compound & space group & functional & maximum polar LO phonon wavenumber [cm^-1] \\
\hline
wolframite-type magnesium molybdate & - & r²SCAN & 923 \\
AgPS$_2$ & C2/c, No. 15 & r²SCAN & 500 \\
leningradite (PbCu$_3$V$_2$O$_8$Cl$_2$) & - & r2SCAN and HSE06 & 931 \\
calcium erbium sulfide & Pnma, No. 62 & r²SCAN & 341 \\
Zn$_3$Al$_2$SeS$_5$ & R3, No. 146 & r²SCAN & 477 \\
PbAlO(BO$_3$) & Pnma, No. 62 & r²SCAN & 1361 \\
BaCu$_2$V$_2$O$_8$ & I-42d, No. 122 & r2SCAN and HSE06 & 929 \\
Ba$_3$MgSb$_2$O$_9$ & P6$_3$/mmc, No. 194 & r²SCAN & 747 \\
SrCu$_2$O$_4$ & I4$_1$/a, No. 88 & r²SCAN & 682 \\
wurtzite-stannite copper cadmium germanium sulfide & - & r²SCAN & 396 \\
antimony triselenide & C2/m, No. 12 & r2SCAN and r2SCAN+rVV10 & 211 \\
BiMnSe$_2$I & C2/m, No. 12 & r2SCAN+rVV10 and PBEsol+U & 216 \\
Sr$_4$OF$_6$ & P4$_2$/nmc, No. 137 & r²SCAN & 461 \\
elpasolite cesium sodium yttrium chloride & - & r2SCAN and r2SCAN+rVV10 & 314 \\
monoclinic copper oxyselenite & - & r2SCAN and HSE06 & 814 \\
ilmenite-type TiSnO$_3$ & - & r2SCAN and r2SCAN+rVV10 & 741 \\
KSb(PO$_4$)$_2$ & R-3, No. 148 & r²SCAN & 1289 \\
strontium peroxide & C2/c, No. 15 & r²SCAN & 414 \\
Cu6TaNbTe8 & P-4m2 & r2SCAN and r2SCAN+rVV10 & 267 \\
BaYCuS$_3$ & Cmcm, No. 63 & r²SCAN & 333 \\
Pb$_2$OF$_2$ & P4$_2$/nmc, No. 137 & r²SCAN & 494 \\
CsSbO(OH)4 & P-1 & r²SCAN & 3700 \\
Ca$_5$GeSe$_6$ & C2/m, No. 12 & r2SCAN and r2SCAN+rVV10 & 265 \\
Cs2PbCl6 & Fm-3m & r2SCAN and r2SCAN+rVV10 & 280 \\
CaVF6 & P-1 & r2SCAN+U and HSE06 & 723 \\
AlF3 & P4/mbm & r²SCAN & 811 \\
AsOF & P21 & r2SCAN and r2SCAN+rVV10 & 846 \\
Cd$_3$BeS$_4$ & I-42m, No. 121 & r²SCAN & 518 \\
LaGaSe$_2$ & Pm, No. 6 & r2SCAN and r2SCAN+rVV10 & 239 \\
Nb$_2$TeO$_8$ & C2/m, No. 12 & r²SCAN & 952 \\
AgP$_{15}$ & P-1, No. 2 & r2SCAN and r2SCAN+rVV10 & 474 \\
dipotassium monofluorophosphate & Pnma, No. 62 & r²SCAN & 1231 \\